First-principles data

Crystal & Case & Functional & Remark & Absorption energy of B relative to BH$_{3}$(g) − 3/2 H$_{2}$(g) (negative = exothermic) [eV] & Relative energy vs. surface B [eV] \\
\hline
subsurface boron occupying an interstitial position in W(110) & 1.8 B atoms/nm², most stable site 2.15 to 4.3 Å deep & r²SCAN+rVV10 on rescaled rev-vdW-DF2 geometries & the same calculation in rev-vdW-DF2 missed its lab check on pure metals & 1.14 & 2.39 \\